α-cristobalite SiO2(101) surface with 2.4 OSi(CH3)3 and 2.4 OH groups per nm², surface C atom (bonded to 3 H, and to C of the adsorbate; 1.8 Å above the adsorbate-free surface's top heavy atom) beside reacted 3-hexyne (turned into C7H13 (with CH3 from the slab, on Si)), adsorbate coverage of 0.61 per nm² | HSE06 ΔSCF on r²SCAN+rVV10 geometries (remark: its lab check passed, but had no case like this; one of several forms of this termination; other products may be lower) | C 1s binding energy (referenced to the vacuum level of the adsorbate-free surface, calibrated to one measured line) 289.60 eV
gallium antimonide, W interstitial defect | DD-RSH-CAM (remark: an unsure finite-size correction; a lower state may be missing; spin-orbit coupling matters here, and is left out; less sure for a partly filled d or f shell; a charge may not be stable; this method missed its lab check) | (+1/+2) double donor level above the valence band 0.10 eV | (+1/+2) double donor level below the conduction band 0.92 eV
a-InGaZnO4 at a low density of 4.75 g/cm³, O atom (bonded to 1 In and 2 Zn; 2.95 Å from the defect) at an O vacancy (charge +2; the missing O was bonded to 1 Ga and 2 Zn; nearest metals Ga at 2.5 Å, Zn at 2.8 Å, Zn at 2.9 Å, In at 3.0 Å and Ga at 3.7 Å) | LAK on r²SCAN geometries (remark: such values missed their lab check; a learned potential made the glass) | ¹⁷O quadrupolar coupling constant C_Q 5.31 MHz
one Cu atom adsorbed on W(110) containing 25 at.% Cu in the topmost layer | r²SCAN+rVV10 (remark: not checked against measurements; the added element's arrangement is assumed) | hopping barrier along the easiest diffusion direction 0.472 eV | exchange diffusion barrier with a surface atom 0.835 eV
neutral N atom interacting with a neutral Na atom in vacuum, zero of energy at infinitely separated atoms, lowest electronic state obtained | scalar-relativistic PBE0 (remark: not checked against measurements) | interatomic potential at 0.7 Å 72.48 eV | interatomic potential at 0.8 Å 44.76 eV | interatomic potential at 0.9 Å 29.16 eV | interatomic potential at 1 Å 19.81 eV | interatomic potential at 1.1 Å 13.78 eV | interatomic potential at 1.2 Å 9.656 eV
neutral Zn atom interacting with a neutral Pb atom in vacuum, b = 0 trajectory on the lowest electronic state found, as a function of relative translational energy | scalar-relativistic PBE0 (remark: not checked against measurements; lacks spin-orbit coupling, which matters here) | turning-point distance for a collision energy of 1 eV 2.089 Å | turning-point distance for a collision energy of 3 eV 1.925 Å | turning-point distance for a collision energy of 10 eV 1.680 Å | turning-point distance for a collision energy of 30 eV 1.431 Å | turning-point distance for a collision energy of 100 eV 1.160 Å
gaseous Sn(NH2), name: amidotin | ωB97M-V without VV10//ωB97X-D3(BJ) | magnitude of the dipole moment 0.64 D
decomposition of surface-bound Al(CH3)Cl2 to surface-bound Al(CH3)Cl and chlorine adatom on Ni(111) | harmonic transition-state theory on rev-vdW-DF2 (remark: this method missed its lab check on barriers; a bond is so stretched that an adsorbate may be little more than its pieces) | log10 of the forward rate constant in s⁻¹ at 200 °C 12.3 | log10 of the forward rate constant in s⁻¹ at 300 °C 12.3 | log10 of the forward rate constant in s⁻¹ at 400 °C 12.4